Calculated properties

Compound & Case & Method & Remark & Quadrupole coupling C_Q of ¹⁷O [MHz] & Field-gradient asymmetry η \\
\hline
a-InGaZnO$_4$ (cooling rate 270 K/ps) & O atom (bonded to 1 In, 1 Ga and 1 Zn; 2.83 Å from the defect) at an O vacancy (charge +2; the missing O was bonded to 2 In and 1 Zn; nearest metals Zn at 2.0 Å, In at 2.5 Å, In at 2.6 Å, Zn at 2.8 Å and Zn at 3.0 Å) & r2SCAN meta-GGA & such values missed their lab check; a learned potential made the glass; includes a lasting rearrangement of the glass & 5.83 & 0.28 \\